Simulation summary

According to r²SCAN, Y3Zr2Sb3 (space group P6_3/mcm, No. 193) has an average volume per atom of 25.3 Å³/atom.

According to r²SCAN, YMo2Co10 (space group Immm) has a maximum atomic magnetic moment μ_max of 1.97 μB, a magnetisation μ_0M of 1.11 T, a magnitude of the spin polarization at the Fermi level of 28 % and a ferromagnetic stabilization energy relative to the lowest competing magnetic order of 87 meV per magnetic atom. In experiments on YMo2Co10 (ThMn12 type, I4/mmm), the saturation moment per atom is 1 μB (average per 3d transition metal atom).